DFT results

formula; space group; method; zero-frequency electronic refractive index; optical dielectric constant; 589 nm refractive index; birefringence in the long-wavelength limit; birefringence value (Δn) at λ = 589 nm; direct-transition absorption onset at α = 1 × 10⁴ cm⁻¹ [eV]
trigonal NaIrAsO6; P-31c; r²SCAN shifted to the HSE06 gap; 2.47; 6.11; 3.10; 0.638; 1.303; 1.68